With DFT-r2SCAN, we obtain for Ga2 Gd1 Sr1 Zn2 (P-3m1, no. 164) a net magnetization of 1.19 μB/atom.
Calculations on As4 Bi2 Ga3 In3 (P3m1, no. 156) with PET-MAD-S 1.6 (machine-learned potential) yield a VRH shear modulus G of 24.90 GPa, an E<sub>VRH</sub> of 64.10 GPa, a C<sub>11</sub> of 84.62 GPa, a C<sub>12</sub> of 33.13 GPa, a C<sub>13</sub> of 29.41 GPa and a C<sub>33</sub> of 99.08 GPa.
With DFT-PBEsol, we obtain for Heusler NbNi<sub>2</sub>Ga a mean atomic volume of 12.9 Å3/atom.
Calculations on Au6 In1 Mg1 (P-6m2, no. 187) with DFT-PBEsol yield a lowest optical phonon frequency at Γ (imaginary shown as negative) of 51.84 1/cm, a phonon-limited basal-plane resistivity at 300 K of 10.51 μΩ cm, a phonon-limited resistivity along the c axis at 300 K of 6.778 μΩ cm, an electron-phonon coupling constant λ of 0.359 and a mean free path of electrons at 300 K of 13.06 nm.
Calculations on HfTiTe6 (Pm) with r2SCAN+D3(BJ) yield a calculated E<sub>gap</sub> of 0.00 eV.
With DFT-r2SCAN, we obtain for Ag1 La1 Mg4 (P4/mmm, no. 123) (on the lattice of Mg4ScAg) a density of states within about 0.2 eV of the Fermi energy of 0.511 states/eV per atom.
Calculations on As2 La1 Pd1 (R-3m, no. 166) with TM yield a formation energy of -0.88 eV per atom.
Calculations on Ni1 V5 (Cmmm, no. 65) (at 1.5 GPa) with HISS yield a mean atomic volume of 12.4 Å3/atom.